Calculated properties

1. LaCoGe [P4/nmm], non-spin-polarized: HISS theoretical bandgap energy 0.0 eV